HSEsol predicts that hexagonal Ge₃Sb₂O₉ [P6₃/m, #176] has a net magnetic moment μ of 0.0 μ_B/atom.
r2SCAN predicts that tetragonal CaRh₂Ga₂ [I4/mmm, #139] has a net magnetic moment μ of 0.0 μ_B/atom.
r2SCAN gives monoclinic KGd(CO₃)₂ [C2/c, #15] (remark: the magnetic order is undecided) a net magnetic moment μ of 0.0 μ_B/atom.
r2SCAN predicts that trigonal Sc₈B₈N₃Cl [P3̄m1, #164] has a net magnetic moment μ of 0.0 μ_B/atom.
r2SCAN+U gives monoclinic NiCr₂O₇ [C2/c, #15] a net magnetic moment μ of 0.0 μ_B/atom.
r2SCAN predicts that tetragonal VRh₂Al₄ [I4/mmm, #139] has a net magnetic moment μ of 0.0 μ_B/atom.
r2SCAN gives NaLi3Mg6W10N20 [Pmm2] a net magnetic moment μ of 0.0 μ_B/atom.
HSE06+D3 gives RbAlTe2 [I-42d] a net magnetic moment μ of 0.0 μ_B/atom.
r2SCAN predicts that trigonal LiCu₃Co₆O₁₂ [P3̄1m, #162] (remark: the magnetic order is undecided) has a net magnetic moment μ of 0.0 μ_B/atom.
PBEsol gives Rh6GeSiAs2 [Amm2] a net magnetic moment μ of 0.0 μ_B/atom.
r2SCAN+rVV10 gives orthorhombic Tl₂ThTe₃ [Fddd, #70] a net magnetic moment μ of 0.0 μ_B/atom.
r2SCAN gives cubic Ba₂AlPaO₆ [Fm3̄m, #225] a net magnetic moment μ of 0.0 μ_B/atom.
r2SCAN+rVV10 gives loellingite FeAs₂ a net magnetic moment μ of 0.0 μ_B/atom.
r2SCAN-L gives orthorhombic NiGe [Pnma] a net magnetic moment μ of 0.0 μ_B/atom.
r2SCAN+rVV10 predicts that monoclinic Cd₁₄SnTe₁₆ [Cm, #8] has a net magnetic moment μ of 0.0 μ_B/atom.
r2SCAN+rVV10 gives triclinic BiGaHf₂Ti₄O₁₆ [P1̄, #2] a net magnetic moment μ of 0.0 μ_B/atom.
LDA gives rhombohedral Sc₇WN₉ [R3, #146] a net magnetic moment μ of 0.0 μ_B/atom.
r2SCAN+rVV10 predicts that monoclinic ThGeS₄ [P2₁/c, #14] has a net magnetic moment μ of 0.0 μ_B/atom.
r2SCAN predicts that cubic ZrVCu₄ [F4̄3m, #216] has a net magnetic moment μ of 0.7 μ_B/atom.
vdW-DF-cx predicts that Ca2NdN2Cl [P-3m1] (remark: 4f moments left out) has a net magnetic moment μ of 0.0 μ_B/atom.
HSE06 predicts that orthorhombic KSnOF₃ [Pnma, #62] has a net magnetic moment μ of 0.0 μ_B/atom.
r2SCAN predicts that CaLa2ZrO6 [Ibca] has a net magnetic moment μ of 0.0 μ_B/atom.
r2SCAN gives tetragonal Li₂HfTiAl₄ [P4/mmm, #123] a net magnetic moment μ of 0.0 μ_B/atom.
r2SCAN predicts that orthorhombic TiFeSi [Pnma, #62] has a net magnetic moment μ of 0.7 μ_B/atom.
PBEsol predicts that monoclinic Hf₂Zr₂TiC₃N₂ [C2/m, #12] has a net magnetic moment μ of 0.0 μ_B/atom.
r2SCAN predicts that monoclinic CoPt₂ [C2/m, #12] (remark: the magnetic order is undecided) has a net magnetic moment μ of 0.9 μ_B/atom.
r2SCAN gives hexagonal ScZr₅O₆ [P6̄2m, #189] a net magnetic moment μ of 0.0 μ_B/atom.
r2SCAN+rVV10 predicts that monoclinic AgC₂O₂ [P2₁/c, #14] has a net magnetic moment μ of 0.0 μ_B/atom.
PBEsol predicts that tetragonal BaSc₄Ti₂₂Tc₂₄ [P4/mmm, #123] has a net magnetic moment μ of 0.0 μ_B/atom.
r2SCAN gives monoclinic PbHfO₄ [P2/c, #13] a net magnetic moment μ of 0.0 μ_B/atom.
r2SCAN predicts that BaSrTh2Sc4Pt2Ge2N2 [Pmma] has a net magnetic moment μ of 0.0 μ_B/atom.
PBEsol gives rhombohedral KY₄Th₃As₆Te₂ [R3̄m, #166] a net magnetic moment μ of 0.0 μ_B/atom.